When electron transport in AgCu2PS4 in I-42m is calculated with HSE06 + SOC, the thermoelectric power (TEP) at 300 K with doping of 1e+18 per cubic centimetre is -324 uV/K, the thermoelectric power (TEP) at 300 K with doping of 1e+19 per cubic centimetre is -152 uV/K, the thermoelectric power (TEP) at 300 K with doping of 1e+20 per cubic centimetre is -105 uV/K and the thermoelectric power (TEP) at 300 K with doping of 1e+21 per cubic centimetre is -55 uV/K.
We ran r2SCAN + SOC on p-type transport in Ag2GaBSe4 in I-4 and found that its thermoelectric power (TEP) at 300 K with doping of 1e+18 per cubic centimetre is 617 uV/K, its thermoelectric power (TEP) at 300 K with doping of 1e+19 per cubic centimetre is 421 uV/K, its thermoelectric power (TEP) at 300 K with doping of 1e+20 per cubic centimetre is 238 uV/K and its thermoelectric power (TEP) at 300 K with doping of 1e+21 per cubic centimetre is 99 uV/K.